Task: estimate the hybrid DFT (HSE06) result for a Pb_Mo center (next to 9 Mo, 2 Ta and 3 Ti) in Ti3TaMo8 (No. 71) (1 in 24).
Answer: electronic density of states near the Fermi level (within about 0.4 eV) 0.550 states/eV per atom

Task: estimate the r²SCAN+SOC result for Ge substituting for In in BaAuZnIn (R3m) (1 in 8).
Answer: electronic density of states near the Fermi level (within about 0.4 eV) 0.608 states/eV per atom

Task: estimate the DFT (r2SCAN) result for SnGe4Si (No. 1).
Answer: electronic density of states near the Fermi level (within about 0.4 eV) 0.033 states/eV per atom

Task: estimate the SG4 result for Nb substituting for Ti in B19 TiPd (Pmma) (1 in 16).
Answer: electronic density of states near the Fermi level (within about 0.4 eV) 1.164 states/eV per atom

Q: What does hybrid DFT (HSE06) give for a neutral V_Si center (site 1 of 2) in NaPd3Si2 (No. 44) (36-atom cell)?
A: The electronic density of states near the Fermi level (within about 0.4 eV) is 0.219 states/eV per atom.

Task: estimate the hybrid DFT (HSE06) result for a N_O center (site 1 of 3) in C-type ytterbium disilicate (7.14% N) (remark: doubtful: this method may have relaxed the cell to another structure than the given one).
Answer: electronic density of states near the Fermi level (within about 0.4 eV) 0.365 states/eV per atom

Task: estimate the hybrid DFT (HSE06) result for ordered Ba0.5Sr0.5InP (No. 74).
Answer: electronic density of states near the Fermi level (within about 0.4 eV) 0.193 states/eV per atom and excess enthalpy over a mechanical mixture of P4/nmm SrInP and P4/nmm BaInP 13.43 meV/atom

Q: What does DFT (r2SCAN) give for a Sc_Zr center (13-fold site) in Zr6RuBi2 (No. 157) (1 in 18)?
A: The electronic density of states near the Fermi level (within about 0.4 eV) is 0.830 states/eV per atom.

Q: What does HISS give for a Pb_Bi center (site 2 of 3) in La2RhBi4 (No. 115) (1 in 16)?
A: The electronic density of states near the Fermi level (within about 0.4 eV) is 0.488 states/eV per atom.

Task: estimate the DFT (PBEsol) result for Ni substituting for Pt (4-fold site) in Ca2Pt3AlSi4 (C222) (1 in 9).
Answer: electronic density of states near the Fermi level (within about 0.4 eV) 0.370 states/eV per atom

Task: estimate the DFT (r2SCAN) result for SrCaMnBiO6 (Cm).
Answer: electronic density of states near the Fermi level (within about 0.4 eV) 0.161 states/eV per atom, electron spin polarization in an energy window around E_F -1.71 %, maximum site-projected spin moment 2.968 μ_B and excess enthalpy over a mechanical mixture of C2/m Ca2MnBiO6 and C2/m Sr2MnBiO6 6.576 meV/atom

Q: What does DFT-LDA give for a Zn_Al center (4-fold site) in La2Pt4Al3Sn (No. 115) (16.7% Zn)?
A: The electronic density of states near the Fermi level (within about 0.4 eV) is 0.585 states/eV per atom.

Task: estimate the LAK result for Ca3Mg4Ge4 (No. 12).
Answer: electronic density of states near the Fermi level (within about 0.4 eV) 0.117 states/eV per atom

Q: What does DFT (PBEsol) give for a Sc_Cr center (12-fold site) in Cr23C6 (No. 225) (1 in 23)?
A: The electronic density of states near the Fermi level (within about 0.4 eV) is 0.859 states/eV per atom.

Q: What does rVV10 give for a neutral Li_i center in ZrW2MoS8 (No. 8) (24-atom cell) (remark: doubtful: the cells may differ in a second way, such as a distortion that only some of them made, so their differences needn't come from the stated change)?
A: The electronic density of states near the Fermi level (within about 0.4 eV) is 0.252 states/eV per atom.

Task: estimate the DFT (PBEsol) result for SrNiAs2 (C2/c).
Answer: electronic density of states near the Fermi level (within about 0.4 eV) 0.400 states/eV per atom

Q: What does hybrid DFT (HSE06) give for a neutral Zr_Hf center (site 2 of 2) in Hf4ZrTiN6 (No. 143) (36-atom cell)?
A: The electronic density of states near the Fermi level (within about 0.4 eV) is 0.217 states/eV per atom.

Q: What does HSEsol give for a Bi_Ge center in LaRh6Ge3As (No. 187) (1 in 9)?
A: The electronic density of states near the Fermi level (within about 0.4 eV) is 0.271 states/eV per atom.

Q: What does DFT (r2SCAN) give for an Al_Zn center (site 1 of 2) in SrAg6Zn6 (No. 12) (1 in 12)?
A: The electronic density of states near the Fermi level (within about 0.4 eV) is 0.300 states/eV per atom.

Q: What does optB88-vdW give for a neutral V_Mo center in β-Mn-type Mo3Co2N (24-atom cell)?
A: The electronic density of states near the Fermi level (within about 0.4 eV) is 1.057 states/eV per atom, the electron spin polarization in an energy window around E_F is -26.94 %, the net spin magnetic moment per cell is 7.81 μ_B and the maximum site-projected spin moment is 1.108 μ_B.

Q: What does AM05 give for a neutral Cu_In center in La3Pd2CuIn3 (No. 157) (27-atom cell)?
A: The electronic density of states near the Fermi level (within about 0.4 eV) is 0.627 states/eV per atom.

Q: What does HSEsol give for copper(III) fluoride (CuF3) (No. 204)?
A: The electronic density of states near the Fermi level (within about 0.4 eV) is 0.245 states/eV per atom.

Q: What does DFT (r2SCAN) give for BaAuO2 (C2/m)?
A: The electronic density of states near the Fermi level (within about 0.4 eV) is 1.117 states/eV per atom.

Q: What does DFT (r2SCAN) give for As substituting for Te in kotulskite (PdTe) (P63/mmc) (1 in 24) (remark: doubtful)?
A: The electronic density of states near the Fermi level (within about 0.4 eV) is 0.415 states/eV per atom.

Task: estimate the DFT (PBEsol) result for Ru substituting for Co in LaCoC2 (Amm2) (1 in 8).
Answer: electronic density of states near the Fermi level (within about 0.4 eV) 0.475 states/eV per atom

Q: What does DFT (r2SCAN) give for Nb3Co2Cu (No. 123)?
A: The electronic density of states near the Fermi level (within about 0.4 eV) is 0.975 states/eV per atom.

Q: What does DFT-LDA give for a neutral In_i center in ordered In0.5Ga0.5P0.25Sb0.75 (No. 166) (32-atom cell)?
A: The electronic density of states near the Fermi level (within about 0.4 eV) is 0.433 states/eV per atom.

Q: What does DFT (PBEsol) give for NbRu3Al2 (No. 123)?
A: The electronic density of states near the Fermi level (within about 0.4 eV) is 0.481 states/eV per atom.

Q: What does BEEF-vdW give for Ge14Sb2Se19 (No. 1) (close pair)?
A: The electronic density of states near the Fermi level (within about 0.4 eV) is 0.366 states/eV per atom.

Q: What does mTASK give for La6Ga2NO (I4/mmm)?
A: The electronic density of states near the Fermi level (within about 0.4 eV) is 0.409 states/eV per atom.

Task: estimate the DFT (r2SCAN) result for a W_Nb center (site 1 of 3) in TiNb7 (No. 139) (1 in 28).
Answer: electronic density of states near the Fermi level (within about 0.4 eV) 1.427 states/eV per atom

Task: estimate the DFT (r2SCAN) result for a Cd_Ga center in Ga2Al (No. 123) (1 in 36).
Answer: electronic density of states near the Fermi level (within about 0.4 eV) 0.358 states/eV per atom